## ordered CdS0.25Se0.25Te0.5 (R3m)
optB88-vdW results
remark: doubtful: it includes the strain energy of another functional's geometry
E_form: -0.5 eV per atom

## LaCuMnGe2 (I-4m2)
HSE06 hybrid DFT results
remark: doubtful
E_form: -0.6 eV per atom

## zinc-blende GaP
r2SCAN meta-GGA results
E_form: -0.5 eV per atom
measured: formation enthalpy = -102.5 kJ/mol (zincblende, 300 K)

## KIrTe2 (P-3m1)
r2SCAN meta-GGA results
E_form: -0.7 eV per atom

## Hf2InC (R3m)
DFT-LDA results
E_form: -0.8 eV per atom

## Mg5Y (P4/mmm)
BEEF-vdW results
E_form: 0.0 eV per atom

## Sc2ZrZn3 (P4/mmm)
MACE-MPA-0 (machine-learned potential) results
E_form: -0.3 eV per atom

## MgHfIrAl (F-43m)
r2SCAN meta-GGA results
E_form: -0.7 eV per atom

## Ga2S5 (C2/m)
MACE-MPA-0+D3(BJ) (machine-learned potential) results
E_form: -0.5 eV per atom

## GaInAsN (P3m1)
PBEsol+D3(BJ) results
remark: doubtful: it includes the strain energy of another functional's geometry
E_form: 0.1 eV per atom

## Pb3SeTe2 (Immm)
DFT-LDA results
remark: doubtful: it includes the strain energy of another functional's geometry
E_form: -0.4 eV per atom

## Au3Si (Pmmm)
GGA-PBEsol results
E_form: 0.1 eV per atom